First-principles data

Q: What does TM give for CrIrNi(010) [P2_1/m] (d_slab = 4.2 Å)?
A: The work function is 5.1 eV.

Q: What does DFT (PBEsol) give for AlCu5Zn2(100) [I4/mmm] (d_slab = 3.7 Å) (remark: doubtful)?
A: The work function is 4.4 eV.

Q: What does r2SCAN+D3(BJ) give for AgAlAu2(110) [P4/mmm] (d_slab = 8.7 Å)?
A: The work function is 4.6 eV.

Task: estimate the DFT (PBEsol) result for the (110) surface of Zr4FeCu3 [P4/mmm] (9.0 Å film).
Answer: work function 3.9 eV

Q: What does vdW-DF3-opt1 give for AlCuPt(110) [F-43m] (d_slab = 8.2 Å)?
A: The work function is 4.8 eV.

Q: What does hybrid DFT (HSE06) give for AuCoIn(11-20) [P3m1] (d_slab = 8.9 Å)?
A: The work function is 4.4 eV.

Task: estimate the DFT (PBEsol) result for Ru2WZn(110) [P4/mmm] (d_slab = 4.3 Å).
Answer: work function 4.9 eV

Task: estimate the hybrid DFT (HSE06) result for the (10-10) surface of Fe7Co2 [P-3m1] (13.7 Å film).
Answer: work function 4.2 eV

Task: estimate the r2SCAN+SOC result for RhTi3(001) [Cmcm] (d_slab = 17.5 Å).
Answer: work function 4.2 eV

Q: What does HSEsol give for the (110) surface of TiAgZnIn [P4mm] (8.4 Å film)?
A: The work function is 4.3 eV.

Task: estimate the MVS result for the (110) surface of neptunium monotelluride (NpTe) [Pm-3m] (d_slab = 15.7 Å).
Answer: work function 2.9 eV

Q: What does DFT (r2SCAN) give for a thin (010)-oriented layer of InPt5 (t_film ≈ 8 Å, surface ∥ parent {110}_cubic, outermost Pt → Rh) (remark: doubtful)?
A: The work function is 4.4 eV.